DFT results

VIn2F6 (C2/m), AFM, alternating (001) planes by DFT-PBEsol → total magnetic moment per atom 0.0 μB per atom
Co3Ge (Pm-3m) by DFT-PBEsol → total magnetic moment per atom 0.7 μB per atom
La2FeO4 (I4/mmm) by DFT-PBEsol → total magnetic moment per atom 0.4 μB per atom
Pt12Zn3Mn (Im-3m) by optB88-vdW → total magnetic moment per atom 0.2 μB per atom
MnInLi2Se4 (P2/m) by DFT-PBEsol → total magnetic moment per atom 0.5 μB per atom
Mn2LuGe2 (I4/mmm) by PBEsol+SOC → total magnetic moment per atom 0.9 μB per atom
Mn2CaAs2 (P-3m1) by DFT-PBEsol (remark: not the ground state) → total magnetic moment per atom 0.9 μB per atom
Ni3Co3FeMn (Cccm), (001) in-plane biaxial strain of -1% by DFT-HSE06 → total magnetic moment per atom 1.9 μB per atom
HoAgRb2F6 (I4/m) by mBEEF → total magnetic moment per atom 0.4 μB per atom
Cr5InS8 (C2/m) by DFT-r2SCAN → total magnetic moment per atom 1.1 μB per atom
VHfSeTe3 (Pm) by optB86b-vdW → total magnetic moment per atom 0.2 μB per atom
C8H20AsLiO4 (C2/c), at 3 GPa by LC-ωPBE → total magnetic moment per atom 0.1 μB per atom
Pt3Mn4 (R3), at 10 GPa by DFT-HSE06 (remark: not the ground state) → total magnetic moment per atom 2.5 μB per atom
V5Ru4Co (P4/mmm), -2.25% biaxial strain in the (001) plane by SCAN+rVV10 → total magnetic moment per atom 0.5 μB per atom
BiFeO (R-3m) by AM05 → total magnetic moment per atom 1.3 μB per atom
NiCo4RhCu2 (P4/mmm) by r2SCAN+SOC → total magnetic moment per atom 1.1 μB per atom
NiFeSe (P-3m1) by SOGGA → total magnetic moment per atom 1.0 μB per atom
UPt2Sn (P63/mmc), +2.4% biaxial strain in the (0001) plane by DFT (LDA) → total magnetic moment per atom 0.2 μB per atom
Al2Mn5C3 (R-3m) by DFT-PBEsol → total magnetic moment per atom 0.8 μB per atom
CrMoSb4 (Cm), (001) in-plane biaxial strain of -1.2% by DFT-HSE06 → total magnetic moment per atom 0.0 μB per atom
Cr2PdTe6 (P-31m), at 8 GPa by WC → total magnetic moment per atom 0.5 μB per atom
D019 Co3Mo (P6_3/mmc), (0001)-plane biaxial strain: +1%, cell clamped out of plane by DFT (LDA) → total magnetic moment per atom 0.1 μB per atom
Fe3Ir3Co8 (Cmmm) by DFT-r2SCAN → total magnetic moment per atom 1.8 μB per atom
FeCSi (C2/m), AFM, alternating (010) planes by TM → total magnetic moment per atom 0.0 μB per atom